optB88-vdW run on orthorhombic Na2Pt (Cmcm), Au-for-Pt substitution (Au_Pt), +1.5% biaxial strain in the (10-10) plane, 1/8 doping (remark: doubtful: it includes the strain energy of another functional's geometry) finished: substitution energy = -0.71 eV
revPBE run on cuprite Cu2O, F-for-O substitution (F_O), sublattice concentration 1/8 finished: theoretical energy separation between the highest filled and lowest empty states = 0.000 eV
r2SCAN+D3(BJ) run on rhombohedral La2TeI2 (R-3m) (remark: doubtful: it includes the strain energy of another functional's geometry) finished: enthalpy of formation = -1.90 eV atom⁻¹
DFT (PBE) run on monoclinic Al3InP2As2 (Pm) finished: volume per atom = 23.5 Å³ per atom